Computed values

Crystal; Space group; System; Theory; Remark; Result
hexagonal Ti3IrPdIn3; P-6; -; PET-MAD-S 1.6 (machine-learned potential); without LO-TO splitting; highest-frequency Γ mode without LO–TO splitting 239 cm⁻¹
C15 NbCr2; Fd-3m; +1.5% biaxial strain in the (001) plane; r²SCAN; -; lowest ω_opt(Γ) (< 0 if imaginary) 190.1 cm⁻¹
tetragonal HfNbRuZn; I4/mmm; shear strain of +3.38% between the [001] and [110] directions; HISS; -; calculated E_gap 0.00 eV
trigonal CsHgBiF6; P312; -; DFT-LDA; -; calculated lowest direct bandgap 3.503 eV
Mn2FeGa; P4/mmm; -; HSE; doubtful: it relaxed to a cell whose proportions differ from the given one's by over 8%; "aggregate shear-wave velocity V_S 3.104 km s⁻¹; Debye temperature from elastic constants 413.1 K"
tetragonal SrZn2GaSi; I4mm; under uniaxial strain of +2.4% in the [100] direction; GGA-PBEsol; -; "DOS within ~0.2 eV of E_F 0.252 states/eV per atom; strain-induced change in total energy 3.394 meV/atom; longitudinal stress in uniaxial tension (+) or compression (−) 2.442 GPa"
orthorhombic Sr2TaNO3; Cmcm; -; DFT-LDA; doubtful; electron effective mass 0.27 m0
tetragonal ScZr2HgN; P4/mmm; -; DFT-LDA; -; average volume per atom 16.9 A^3/atom